Calculated properties

According to hybrid DFT (HSE06), the (001) face of Ca₄Sn₂N (calcium tin nitride) (I4₁/amd) (7.2 Å thick) has a theoretical band gap of 0.00 eV.

At the r²SCAN+rVV10 level, HgBr₂ (mercury bromide) (P3̄m1) shows a theoretical band gap of 2.00 eV. In the lab, HgBr2 (Cmc21) shows a band gap of 3.5 eV (end member of Hg(BrxI1-x)2).

At the DFT (r2SCAN) level, the (100) face of NaMg₂AlS₄ (sodium magnesium aluminum sulfide) (I4̄2m) (15.0 Å thick) shows a theoretical band gap of 2.72 eV.

At the WC level, the (100) face of ScZrSi (scandium zirconium silicide) (P4/nmm) (8.0 Å thick) shows a theoretical band gap of 0.00 eV.

At the hybrid DFT (HSE06) level, Zn4SSe2Te (R3m) shows a theoretical band gap of 1.33 eV.

According to HSE12, the (112̄0) Ga₃N₂P surface (P3m1) (5.1 Å thick) has a theoretical band gap of 1.97 eV.

At the DFT-PBEsol level, the (100) surface of Pt4CuGa (C2/m) (22.0 Å film) shows a theoretical band gap of 0.00 eV.

According to DFT (r2SCAN), the (010) face of InAl₂Sb₃ (indium aluminum antimonide) (Imm2) (6.7 Å thick) has a theoretical band gap of 0.21 eV.

At the hybrid DFT (HSE06) level, the (100) surface of LaRh2P2 (I4/mmm) (8.3 Å film) shows a theoretical band gap of 0.00 eV.

At the HISS level, the (112̄0) face of Y₂PdAs₂ (yttrium palladium arsenide) (P6₃mc) (4.2 Å thick) shows a theoretical band gap of 1.53 eV.

According to BEEF-vdW, the (110) face of Mg-Zr-Ni compound MgZrNi₂ (Fm3̄m) (4.4 Å thick) has a theoretical band gap of 0.00 eV.

At the hybrid DFT (HSE06) level, the (100) ThAsS surface (P4/nmm) (9.9 Å thick) shows a theoretical band gap of 0.00 eV.

According to hybrid DFT (HSE06), a (112̄0) surface slab of KZnP (potassium zinc phosphide) (thickness ~8 Å, Na replacing the outermost K atoms) has a theoretical band gap of 2.22 eV.

At the hybrid DFT (HSE06) level, the (101̄0) face of LaIrSb (lanthanum iridium antimonide) (P6̄2m) (19.4 Å thick) shows a theoretical band gap of 0.00 eV.

At the HSE12s level, the (10-10) surface of Ba2PdSn6 (P-3m1) (5.9 Å film) shows a theoretical band gap of 0.00 eV.

At the hybrid DFT (HSE06) level, the (101̄0) face of Mg-Ir-Rh-In compound Mg₃Ir₂RhIn₃ (P6̄2m) (19.9 Å thick) shows a theoretical band gap of 0.00 eV.